Simulation summary

HfScTi2P2 in P4mm
functional: vdW-DF
remark: doubtful: it includes the strain energy of another functional's geometry
ScTiP–HfTiP mixing energy (P4/nmm endmembers as reference): -2.282 meV per atom